Relaxed structures from a DFT study of a free-standing (111) film of 5 cation layers cut from cubic (Fm-3m) HfO2; with 4 H2O taken up on each face per 44 Å² cell

They can include metastable forms, forms that only their symmetry keeps from distorting, and reference structures, such as a clean host or a free molecule. Many lattices were held, and may come from another functional. Learned potentials proposed many of the starting structures, and made any amorphous part.

A film (16 H, 20 Hf and 48 O atoms), relaxed in r2SCAN+rVV10:
84
Lattice="7.1274 0 0 3.5637 6.1725 0 0 0 35.3" pbc="T T F"
H 1.942 3.164 7.024
O 2.138 3.152 7.963
H 8.467 2.68 8.442
H 3.558 2.593 8.458
H 5.605 4.641 8.723
H 4.491 1.382 8.865
O 4.405 2.345 8.934
H 6.469 2.424 8.936
H 8.904 4.581 9.004
O 6.001 5.435 9.096
O 7.353 2.256 9.287
H 7.449 5.25 9.274
O 8.441 5.228 9.577
O 3.703 4.551 10.625
O 2.337 1.476 10.755
O 5.484 1.279 11.121
Hf 5.571 5.608 11.105
Hf 3.956 2.629 11.242
Hf 7.413 2.236 11.339
O 5.991 3.675 11.408
Hf 9.288 5.529 11.612
O 8.836 3.524 12.106
O 0.461 0.314 12.151
O 7.245 5.901 12.336
O 3.993 2.791 13.242
O 7.053 2.306 13.656
O 9.389 5.425 13.697
O 5.322 5.171 14.138
Hf 2.001 3.319 14.16
Hf 0.272 0.408 14.407
Hf 7.233 6.124 14.37
O 2.18 1.37 14.567
Hf 5.447 3.242 14.657
O 5.159 1.167 15.197
O 7.54 4.253 15.189
O 3.473 3.787 15.55
O 7.406 0.513 16.396
O 3.313 0.043 16.742
O 5.673 3.157 16.732
Hf 5.391 1.059 17.258
O 8.72 2.915 17.305
Hf 7.224 4.317 17.5
Hf 3.487 3.896 17.565
Hf 1.745 0.981 17.784
O 9.118 5.303 17.751
O 3.826 1.991 18.307
O 5.029 5.063 18.335
O 6.858 1.553 18.638
O 7.231 4.437 19.515
O 1.961 0.889 19.848
O 3.173 3.94 19.858
O 4.974 0.685 20.441
Hf 5.278 4.973 20.415
Hf 6.881 1.635 20.628
Hf 3.47 2.071 20.654
Hf 8.733 4.913 20.899
O 5.39 3.051 21.01
O 8.427 2.818 21.344
O 3.645 5.907 21.344
O 6.724 5.514 21.813
O 3.42 2.267 22.687
O 6.718 1.669 22.885
O 9.032 4.704 22.94
Hf 8.545 2.684 23.424
O 4.721 4.581 23.553
Hf 5.146 2.64 23.807
Hf 6.738 5.669 23.826
Hf 10.425 5.968 23.77
O 1.637 0.801 24.142
O 4.813 0.634 24.301
O 6.979 3.693 24.264
O 2.23 3.146 25.419
H 2.512 4.123 25.611
H 3.046 2.68 25.709
O 3.173 5.45 25.739
O 4.797 2.83 25.844
H 4.79 3.75 26.147
H 7.014 4.503 26.196
O 6.641 5.396 26.156
H 9.759 5.987 26.342
H 7.249 5.981 26.674
H 4.907 1.621 26.826
O 4.917 0.754 27.347
H 4.97 0.986 28.276

A film (16 H, 20 Hf and 48 O atoms), relaxed in r2SCAN+rVV10:
84
Lattice="7.1274 0 0 3.5637 6.1725 0 0 0 35.2" pbc="T T F"
H 4.663 3.219 7.011
O 4.349 3.398 7.9
H 5 4.066 8.306
H 2.989 4.532 8.385
H 6.524 5.624 8.592
H 7.633 1.367 8.849
O 9.394 5.062 8.784
H 8.648 4.44 8.866
H 3.786 2.123 8.95
O 5.759 5.224 9.017
O 7.933 2.18 9.27
H 2.284 1.853 9.417
O 3.265 1.614 9.621
O 4.017 4.079 10.683
O 7.801 4.414 10.764
O 5.667 1.129 10.853
Hf 5.862 5.158 11.058
Hf 9.61 5.307 11.168
Hf 7.459 2.28 11.291
O 0.84 0.32 11.396
Hf 4.114 2.227 11.586
O 2.148 2.793 12.082
O 5.876 3.366 12.107
O 3.466 0.277 12.29
O 9.746 5.214 13.172
O 7.309 1.914 13.608
O 4.073 2.378 13.664
Hf 2.108 3.201 14.109
O 5.378 5.163 14.067
Hf 3.602 0.157 14.324
Hf 5.854 3.175 14.365
O 7.642 4.332 14.532
Hf 0.198 0.054 14.596
O 2.124 1.36 15.132
O 5.391 0.836 15.156
O 3.258 4.251 15.489
O 5.946 3.116 16.351
O 0.243 0.298 16.676
O 7.056 5.979 16.693
Hf 5.414 1.097 17.212
O 8.682 3.052 17.249
Hf 2.021 1.054 17.439
Hf 3.353 4.2 17.507
O 3.821 2.202 17.699
Hf 7.089 4.156 17.739
O 5.133 4.95 18.276
O 9.007 5.446 18.255
O 6.56 2.135 18.599
O 2.115 1.002 19.456
O 3.248 3.893 19.816
O 7.113 4.412 19.797
O 4.864 0.918 20.417
Hf 5.179 5.197 20.355
Hf 6.654 2.079 20.585
Hf 8.902 5.093 20.631
Hf 3.267 2.047 20.833
O 7.127 0.09 20.88
O 8.434 2.876 21.293
O 5.19 3.333 21.34
O 2.756 0.04 21.769
O 9.051 4.984 22.67
O 6.633 1.879 22.842
O 3.231 2.434 22.866
Hf 8.394 3.004 23.379
O 4.539 4.939 23.546
Hf 5.05 2.984 23.645
Hf 6.478 6.157 23.78
Hf 6.649 0.089 23.876
O 6.852 4.14 23.99
O 4.704 0.885 24.245
O 1.37 1.17 24.317
O 9.158 3.532 25.387
H 2.831 3.024 25.629
O 4.705 3.137 25.693
H 9.461 4.494 25.662
O 10.104 5.767 25.849
H 4.718 4.045 26.031
H 6.959 4.808 26.069
O 6.492 5.655 26.073
H 5.991 0.146 26.434
H 3.484 0.106 26.607
H 4.701 1.962 26.697
O 4.651 1.127 27.275
H 4.648 1.419 28.189

A film (16 H, 20 Hf and 48 O atoms), relaxed in r2SCAN+rVV10:
84
Lattice="7.1274 0 0 3.5637 6.1725 0 0 0 33.2" pbc="T T F"
O 5.553 0.303 7.013
H 4.769 0.748 7.403
H 6.281 0.777 7.474
H 9.125 5.144 7.663
H 2.951 2.024 8.06
H 3.09 4.101 8.139
H 7.872 2.311 8.185
O 9.264 4.26 8.207
O 3.606 1.446 8.468
H 2.746 0.047 8.632
O 7.418 1.558 8.587
H 1.231 0.178 8.719
O 5.519 5.697 8.943
O 3.897 3.823 10.049
O 5.485 0.4 10.083
O 7.268 3.925 10.229
Hf 3.882 1.702 10.499
Hf 9.184 4.579 10.51
Hf 7.176 1.774 10.628
O 1.989 2.308 10.762
Hf 5.532 4.686 10.926
O 4.048 6.107 11.421
O 5.47 2.591 11.474
O 3.337 0.047 11.659
O 9.327 4.494 12.53
O 7.422 2.059 12.979
O 5.376 4.643 13.006
O 3.64 2.126 13.39
Hf 3.698 5.94 13.454
Hf 5.609 2.711 13.725
Hf 7.088 6.154 13.694
O 5.486 0.582 13.893
Hf 1.913 2.995 13.941
O 1.748 0.657 14.492
O 7.368 4.257 14.507
O 3.362 4.416 14.842
O 5.689 2.648 15.713
O 3.778 0.249 16.039
O 1.709 2.823 16.022
O 7.12 0.317 16.609
Hf 7.173 4.106 16.575
Hf 1.961 0.906 16.777
Hf 3.462 4.355 16.855
O 5.424 4.95 17.047
Hf 5.365 1.135 17.1
O 3.692 2.434 17.611
O 8.773 5 17.606
O 6.821 2.613 17.978
O 2.036 0.858 18.795
O 5.122 0.979 19.151
O 3.693 4.578 19.179
Hf 3.512 2.286 19.69
O 7.029 4.69 19.784
Hf 6.958 2.56 19.97
Hf 9.011 5.258 19.979
O 8.898 3.144 20.143
Hf 5.27 5.539 20.17
O 7.116 0.613 20.662
O 5.125 3.16 20.76
O 3.13 0.818 21.116
O 9.101 5.183 21.985
O 4.945 5.346 22.214
O 7.189 2.713 22.253
Hf 6.977 0.543 22.752
Hf 5.376 3.477 22.932
O 3.379 2.954 22.964
Hf 3.261 0.668 23.108
O 5.221 1.378 23.263
Hf 8.701 3.654 23.444
O 6.948 4.84 23.718
O 1.479 1.338 23.762
O 10.001 5.492 24.438
H 3.582 5.073 24.944
O 4.931 3.503 25.146
H 4.121 2.981 25.293
H 4.675 0.328 25.382
O 3.838 0.826 25.416
O 8.831 3.332 25.485
H 5.656 2.957 25.628
H 6.764 1.165 25.691
H 3.217 0.294 25.929
H 7.608 2.45 25.986
H 8.919 4.128 26.015
O 6.73 1.995 26.187

A film (16 H, 20 Hf and 48 O atoms), relaxed in r2SCAN+rVV10:
84
Lattice="7.1274 0 0 3.5637 6.1725 0 0 0 31.8" pbc="T T F"
H 5.343 4.667 6.986
H 8.907 4.667 6.986
H 0.752 0.571 7.458
H 2.808 0.571 7.458
H 4.316 0.572 7.458
H 6.372 0.571 7.458
O 3.562 1.198 7.559
O 7.126 1.198 7.559
O 5.344 5.352 7.657
O 8.908 5.352 7.657
H 3.562 3.372 7.906
H 7.125 3.372 7.906
O 3.562 3.572 8.847
O 7.126 3.572 8.847
O 1.781 0.927 9.522
O 5.344 0.927 9.522
Hf 5.344 4.958 9.717
Hf 8.908 4.958 9.717
Hf 3.562 1.74 9.976
Hf 7.126 1.74 9.976
O 3.562 5.632 10.441
O 7.126 5.632 10.441
O 5.344 3.156 10.748
O 8.908 3.156 10.748
O 3.562 1.673 11.986
O 7.126 1.673 11.986
O 5.345 5.216 12.347
O 8.908 5.216 12.347
Hf 1.781 3.014 12.81
Hf 5.345 3.014 12.81
Hf 3.563 6.01 12.969
Hf 7.126 6.01 12.969
O 3.563 3.792 13.47
O 7.126 3.792 13.47
O 1.78 1.18 13.794
O 5.344 1.18 13.794
O 3.562 5.914 15
O 7.126 5.914 15
O 5.345 3.281 15.32
O 8.908 3.281 15.32
Hf 1.781 1.065 15.832
Hf 5.345 1.065 15.832
Hf 3.563 4.076 15.967
Hf 7.127 4.076 15.967
O 3.563 1.861 16.48
O 7.126 1.861 16.48
O 5.344 5.4 16.8
O 8.908 5.4 16.8
O 3.563 3.961 18.006
O 7.126 3.961 18.006
O 1.781 1.35 18.329
O 5.344 1.35 18.329
Hf 5.344 5.303 18.831
Hf 8.908 5.303 18.831
Hf 3.562 2.128 18.99
Hf 7.126 2.128 18.99
O 3.563 6.097 19.453
O 7.126 6.097 19.453
O 5.344 3.468 19.814
O 8.908 3.468 19.814
O 3.563 1.985 21.052
O 7.126 1.986 21.052
O 5.344 5.682 21.359
O 8.908 5.682 21.359
Hf 5.344 3.401 21.824
Hf 8.908 3.401 21.824
Hf 3.563 0.184 22.083
Hf 7.126 0.184 22.083
O 3.562 4.214 22.277
O 7.126 4.214 22.278
O 1.78 1.569 22.953
O 5.344 1.569 22.953
H 1.781 1.77 23.894
H 5.344 1.77 23.894
O 3.563 5.962 24.142
O 7.126 5.962 24.143
O 5.344 3.943 24.241
O 8.908 3.943 24.241
H 4.59 4.571 24.341
H 6.098 4.57 24.342
H 8.154 4.57 24.341
H 9.662 4.57 24.341
H 3.563 0.475 24.814
H 7.127 0.475 24.814
